At the LDA level, a cadmium-on-gallium substitution (Cd_Ga) (next to 1 Ga and 3 Se) in Ga2 S1 Se1 [P-6m2, hexagonal] (on 1 of 16 sublattice sites) (remark: doubtful: the moment doesn't fit the electron count, so bands are partly filled on this k-mesh) shows a net spin moment of the cell of 0.556 μB and a largest spin moment on one atom of 0.029 μB.

According to r2SCAN, a carbon-on-nitrogen substitution (C_N) (site 1 of 5) in B4 Ga1 N5 [R3m, rhombohedral] (6.67% C substitution) (remark: doubtful) has a net spin moment of the cell of 0.120 μB and a largest spin moment on one atom of 0.033 μB.

According to PW91, an iodine-on-tellurium substitution (I_Te) in a sheet of Hf1 Se1 Te1 (14.3% I substitution) (remark: doubtful) has a net spin moment of the cell of 0.195 μB and a largest spin moment on one atom of 0.011 μB.

According to PBE, a boron-on-carbon substitution (B_C) (site 5 of 5) in C5 Hf2 Si3 [P3m1, trigonal] (on 1 of 15 sublattice sites) has a net spin moment of the cell of 1 μB and a largest spin moment on one atom of 0.310 μB.

According to PBE, a lead-on-indium substitution (Pb_In) in indium antimonide [P3m1, trigonal] (on 1 of 18 sublattice sites) (remark: doubtful) has a net spin moment of the cell of 0.237 μB and a largest spin moment on one atom of 0.050 μB.

At the r2SCAN level, a bismuth-on-silicon substitution (Bi_Si) in Ag2 O6 Si1 Te1 [R3, rhombohedral] (on 1 of 4 sublattice sites) (remark: doubtful) shows a net spin moment of the cell of 1 μB.

At the mBJ level, a carbon-on-nitrogen substitution (C_N) in B3 Ca3 Li1 Mg1 N6 [R-3m, rhombohedral] (on 1 of 12 sublattice sites) shows a net spin moment of the cell of 1 μB and a largest spin moment on one atom of 0.311 μB.

According to PBE, a neutral tin monovacancy (V_Sn) (site 1 of 3) in Ge3 N8 Sn3 [Pm, monoclinic] (28-atom supercell) has a net spin moment of the cell of 4.001 μB and a largest spin moment on one atom of 0.593 μB.

According to PBEsol, a neutral chromium monovacancy (V_Cr) in manganese chromite [I4_1md, tetragonal] (28-atom supercell) (remark: doubtful: the moment doesn't fit the electron count, so bands are partly filled on this k-mesh) has a net spin moment of the cell of 1.615 μB and a largest spin moment on one atom of 4.118 μB.

At the r2SCAN level, a vanadium-on-titanium substitution in Mg3 O7 Ti2 [Cmc2_1, orthorhombic] (12.5% V substitution) shows a net spin moment of the cell of 1 μB and a largest spin moment on one atom of 0.949 μB.

According to SCAN, a boron-on-germanium substitution (B_Ge) (site 1 of 3) in Ge3 N8 Si3 [Cc, monoclinic] (on 1 of 6 sublattice sites) has a net spin moment of the cell of 1 μB and a largest spin moment on one atom of 0.240 μB.

At the PBE level, a tin-on-indium substitution (Sn_In) in orthorhombic indium vanadate (16.7% Sn substitution) (remark: doubtful) shows a net spin moment of the cell of 1 μB.

According to HSEsol, an antimony-on-mercury substitution (Sb_Hg) (site 2 of 3) in Hg1 S2 Zn1 [P3m1, trigonal] (on 1 of 9 sublattice sites) (remark: doubtful) has a net spin moment of the cell of 0.500 μB and a largest spin moment on one atom of 0.102 μB.

According to PW91, neutral interstitial fluorine (F_i) in lithium fluoride [Fm-3m, cubic] (32-atom supercell) has a net spin moment of the cell of 1 μB and a largest spin moment on one atom of 0.404 μB.

At the PBEsol level, a titanium-on-indium substitution (Ti_In) in Al1 Ga1 In2 O6 [P-6m2, hexagonal] (on 1 of 6 sublattice sites) (remark: doubtful: the moment doesn't fit the electron count, so bands are partly filled on this k-mesh) shows a net spin moment of the cell of 0.631 μB and a largest spin moment on one atom of 0.534 μB.

At the PW91 level, a neutral gallium monovacancy (V_Ga) (next to 3 As and 1 P) in CuPt-ordered Ga2PAs (28-atom supercell) (remark: doubtful: the moment doesn't fit the electron count, so bands are partly filled on this k-mesh) shows a net spin moment of the cell of 0.692 μB and a largest spin moment on one atom of 0.266 μB.

At the PBE+rVV10L level, a gallium-on-zinc substitution (Ga_Zn) (site 1 of 3) in Mg3 S5 Se1 Zn3 [P3m1, trigonal] (on 1 of 12 sublattice sites) (remark: doubtful: the moment doesn't fit the electron count, so bands are partly filled on this k-mesh) shows a net spin moment of the cell of 0.766 μB and a largest spin moment on one atom of 0.200 μB.

According to rSCAN, a carbon-on-nitrogen substitution (C_N) in germanium nitride [I-43d, cubic] (on 1 of 16 sublattice sites) has a net spin moment of the cell of 1 μB and a largest spin moment on one atom of 0.269 μB.

According to PBEsol, a neutral zirconium monovacancy (V_Zr) in Li2 O6 Te1 Zr1 [R3, rhombohedral] (40-atom supercell) has a net spin moment of the cell of 4.001 μB and a largest spin moment on one atom of 0.564 μB.

At the PBE+D3(BJ) level, a carbon-on-nitrogen substitution (C_N) (next to 3 Al and 1 Ga) in Al1 Ga3 N2 P2 [P3m1, trigonal] (on 1 of 8 sublattice sites) (remark: doubtful) shows a net spin moment of the cell of 0.001 μB and a largest spin moment on one atom of 0.000 μB.

According to rSCAN, a neutral phosphorus monovacancy (V_P) in B2 N1 P1 [P3m1, trigonal] (36-atom supercell) has a net spin moment of the cell of 1 μB and a largest spin moment on one atom of 0.161 μB.

According to PBE, a germanium-on-phosphorus substitution (Ge_P) (site 1 of 2) in As1 In3 P2 [P3m1, trigonal] (25% Ge substitution) (remark: doubtful) has a net spin moment of the cell of 0.132 μB and a largest spin moment on one atom of 0.099 μB.

According to LDA, a neutral nitrogen monovacancy (V_N) (site 3 of 4) in alpha-silicon nitride (28-atom supercell) (remark: doubtful) has a net spin moment of the cell of 0.500 μB and a largest spin moment on one atom of 0.153 μB.

At the LDA level, a tin-on-manganese substitution (Sn_Mn) in In1 Mn1 O3 [P6_3/mmc, hexagonal] (25% Sn substitution) (remark: not the ground state) shows a net spin moment of the cell of 11.44 μB and a largest spin moment on one atom of 3.483 μB.